DFT results

Formula & Space group & System & Theory & Result \\
\hline
Mg2Ti3VN6 & P2/c & - & r²SCAN & formation energy from the elements -1.59 eV/atom \\
RuRe2O6 & P42/mnm & double counting: following, bands: pbesol, kelvin: 600 & PBEsol+DMFT at 600 K & magnetic-ion PDOS normalized to the total DOS at the poorer DMFT gap edge (0 when the gap is absent or determined by a wide band) 0.00 % \\
copper aluminum oxide CuAl3O6 & Cm & - & r²SCAN & largest atomic magnetic moment 1.06 Bohr magnetons; μ_0M 0.00 T; ferromagnetic stabilization energy relative to the lowest competing magnetic order -4 meV per magnetic atom \\
tantalum germanide Ta5Ge & Pnna & - & r²SCAN & total magnetic moment per atom 0.00 μB/atom \\
sodium calcium copper chloride NaCaCuCl4 & P4_122 & - & r²SCAN & formation energy from the elements -1.90 eV/atom \\
potassium strontium fluoride K3SrF5 & P-6m2 & - & r²SCAN & atomic volume 19.9 Å^3/atom \\
LaHfSbO5 & P2_1/c & - & r2SCAN+rVV10 & volumetric mass density 7.85 g/cm³; energy relative to the most stable decomposition products 116 meV per atom; E_coh 6.53 eV/atom \\
lithium bismuth sulfide LiBiS2 & Pnma & - & HSE06 with spin-orbit coupling & difference between the direct and fundamental band gaps (HSE06+SOC) 0.14 eV; HSE06 energy gap without minus with spin-orbit interaction 0.38 eV \\